compound  case  theory  remark  C 1s binding energy (referenced to the vacuum level of the adsorbate-free surface, calibrated to one measured line) [eV]
α-cristobalite SiO2(101) with 4.9 single silanols per nm²  C atom (in C2H5Zn; bonded to 3 H and C) of the adsorbed product of the step O-SiMe3* + ZnEt2 → O-ZnEt* + SiMe3Et (earlier: SiMe3(NMe2) binds at O-H and loses NMe2 as HNMe2), coverage 0.61 per nm²  PBEsol ΔSCF on r²SCAN+rVV10 geometries  its lab check passed, but had no case like this; the product may have lower forms  290.15
(-111)-oriented monoclinic HfO2 after surface hydroxylation (2.3 × 10¹⁴ terminal and 2.3 × 10¹⁴ bridging OH groups/cm²)  C atom (in C12H14Hf; bonded to H, 2 C and Hf; one of 8 alike) of the adsorbed product of the step O-H* + O-Hf(MeCp)2(OMe)* → (O)2Hf(MeCp)2* + MeOH (earlier: Hf(MeCp)2Me(OMe) binds at O-H and loses Me as CH4), coverage 0.76 per nm²  r²SCAN ΔSCF on r²SCAN+rVV10 geometries  its lab check passed, but had no case like this; the product may have lower forms  289.66